Compound  Space group  Functional  Remark  Result
CaPdSn  P6̄2m, no. 189  DFT (r2SCAN)  -  resistivity times mean free path along worst axis 21.7 ×10⁻¹⁶ Ω m²
La3Ga3Al8  Immm  DFT (r2SCAN)  metallic, and in good metals electrons carry most of the heat  bulk over shear modulus 1.48; longitudinal sound speed 5.27 km/s; transverse sound speed 3.14 km/s; mean sound speed 3.47 km/s; Debye temperature 375 K; minimum lattice thermal conductivity 0.84 W/(m K)
LaZnSnH  P4/nmm, no. 129  DFT (r2SCAN)  -  colour CIELAB (L*) 78; colour CIELAB (a*) 0.00; colour CIELAB (b*) -3; colour CIELAB (C*) 3
Sr₃ZnTa₂O₉  P3̄m1, no. 164  GW (G0W0 from r2SCAN)  -  computed least direct gap 5.90 eV; quasiparticle weight at valence top 0.77; quasiparticle weight at conduction bottom 0.82; computed band gap with spin-orbit coupling 5.49 eV; computed least direct gap with spin-orbit coupling 5.78 eV